Computed values

crystal & space group & system & functional & calculated smallest valence-to-conduction band gap at the same k-point [eV] \\
\hline
La$_2$Sn$_2$S$_3$OCl$_2$ & Pm & - & PBEsol & 1.692 \\
ordered Rb$_2$Se$_{0.5}$Te$_{0.5}$ & R$\bar{3}$m & -3.6% (11$\bar{2}$0) biaxial strain, out-of-plane dimension fixed & DD-RSH-CAM & 4.003 \\
MgHgTe2 & P3m1 & on the lattice of CdHgTe2 & B1WC & 1.056 \\
ordered AlP$_{0.5}$As$_{0.5}$ & P$\bar{4}$m2 & - & AM05 & 1.424 \\